Computed values

The reaction GeH4(g) + Cl* → H* + GeH3Cl(g) (exchange with a surface group; the two bonds swap partners) at a surface Si atom on Cl-passivated Si(110) (surface supercell of 1.25 nm²) was studied in ωB97M-V//r2SCAN+rVV10 with a CCSD(T) cluster correction (remark: not checked against measurements; includes the strain of a crowded layer), where its E_ads before reaction (negative = bound) equals -0.20 eV, its reaction energy after desorption of the gaseous product, relative to the separated reactants equals -0.18 eV, its reaction energy ΔE, separated reactants → adsorbed products (before desorption) equals -0.49 eV and its E_des of the gaseous product equals 0.32 eV.
Within r2SCAN+rVV10, the etch step (*CH2)(*O)2SiF + CH3F(g) → (*O)2SiF2 + *CH2(CH3) (CH3F breaking the Si-C back bond; CH2 in place of one of the site's O neighbours) on α-cristobalite SiO2(101) with 4.9 single silanols per nm² (1.63 nm² cell) (remark: not checked against measurements) is found to have an E_ads before reaction (negative = bound) of -0.35 eV.